Computed values

| Formula | Space group | System | Theory | Remark | Formation energy E_f [eV] |
|---|---|---|---|---|---|
| Sn2Ge3SSe4 | Cm | neutral Ge vacancy (site 1 of 3), 30-atom cell, from the pure elements | TM | doubtful: it includes the strain energy of another functional's geometry | 0.1 |